Simulation summary

According to vdW-DF, tetragonal Sc3HfCu2 (1 1 0) (space group P4/mmm, #123) (6.8 Å thick film) has a density of states within about 0.2 eV of the Fermi energy of 1.321 states/eV per atom.